Pb3TiO6 [Cmc21, #36]; r2SCAN; E_form -1.72 eV per atom
ScZr2N3 [Immm, #71]; r2SCAN; E_form -2.05 eV per atom
Ba4OF6 [P42/nmc, #137]; r2SCAN; E_form -3.90 eV per atom
BaV3O8 [P-1, #2]; r2SCAN+U; E_form -2.61 eV per atom
Ba2NbN3 [C2/c, #15]; r2SCAN; E_form -1.26 eV per atom
BaSrSiS4 [P21/m, #11]; r2SCAN+rVV10; E_form -1.89 eV per atom
yttrium dodecaboride (YB12) [Fm-3m, #225]; r2SCAN; E_form -0.27 eV per atom
SrNi2Fe(PO4)3 [Imma, #74]; r2SCAN+U; E_form -2.38 eV per atom